DFT results

Stillinger-Weber (force field) predicts that rhombohedral Cd$_8$S$_6$SeTe [R3m] (+2% uniaxial strain parallel to [0001]) has a lowest optical phonon at the zone centre (negative if imaginary) of 28.90 cm⁻¹.

r2SCAN meta-GGA predicts that MgHg2Zn3Se6 [P3m1] has a lowest optical phonon at the zone centre (negative if imaginary) of 18.10 cm⁻¹, a mean lattice thermal conductivity at 300 K of 1.778 W/(m K), a lattice thermal conductivity across the c axis at 300 K of 2.292 W/(m K) and a mean lattice thermal conductivity at 300 K with a single isotope of each element of 1.822 W/(m K).

HSE06 hybrid DFT predicts that IrRhZnSn [F-43m] has a lowest optical phonon at the zone centre (negative if imaginary) of 136.6 cm⁻¹.

DFT-LDA predicts that rhombohedral GeAs$_2$Te$_4$ [R-3m] (-2.4% uniaxial strain parallel to [1-100]) has a lowest optical phonon at the zone centre (negative if imaginary) of -30.45 cm⁻¹.

rigid-ion Morse (force field) gives Ba2CoO3 [Immm] (remark: doubtful: it relaxed to a cell whose proportions differ from the given one's by over 8%) a lowest optical phonon at the zone centre (negative if imaginary) of 61.34 cm⁻¹.

r2SCAN meta-GGA predicts that V2IrC [R3m] has a lowest optical phonon at the zone centre (negative if imaginary) of 119.9 cm⁻¹.

DFT (PBEsol) gives Ti4Pt [R-3m] (on the lattice of V4Pt) a lowest optical phonon at the zone centre (negative if imaginary) of 182.7 cm⁻¹.

DFT (PBEsol) gives rhombohedral Cd$_2$Hg$_2$Zn$_3$Te$_7$ [R3m] a lowest optical phonon at the zone centre (negative if imaginary) of 15.25 cm⁻¹.